First-principles data

formula & case & functional & remark & result \\
\hline
unpassivated silicon (100) in the p(2×2) tilted-dimer structure & Si atom (in SiH3; bonded to 3 H, and to Si of the surface; one of 2 alike) of reacted Si2H6 (split into 2 × SiH3 (on Si)), surface coverage 0.85 nm⁻² & r2SCAN+rVV10 & other products may be lower & bond length d(Si-H) 1.49 Å; bond length from adsorbate Si to surface Si 2.34 Å; height h above the top non-H atom of the adsorbate-free slab 1.9 Å \\
SiO2 (amorphous, dried, strained and exposed Si, free OH: 1.4/nm²) & Si atom (in HI2Si; bonded to H and 2 I, and to O of the surface) of reacted SiH2I2 (split into HI2Si (on O) and H (on Si)), surface coverage 0.69 nm⁻² & r2SCAN+rVV10 & one small patch, and a learned potential made the glass; the surface is metastable, as it has a lower form; other products may be lower & bond length d(Si-H) 1.47 Å; shortest Si–I bond length 2.42 Å; length of the longest silicon–iodine bond 2.45 Å; silicon–oxygen bond distance to the surface 1.63 Å; height h above the top non-H atom of the adsorbate-free slab 0.6 Å \\
bare CoSi2(111), ending in a Si-Co-Si trilayer & Si atom (in H7NSi3; bonded to 3 H and N) of reacted trisilylamine (split into H7NSi3 (on Co and Si), H (on Co) and H (on Co and Si)), coverage 0.91 per nm² & r2SCAN+rVV10 & other products may be lower & bond length d(Si-H) 1.48 Å; bond length d(Si-N) 1.78 Å; height h above the top non-H atom of the adsorbate-free slab 3.0 Å \\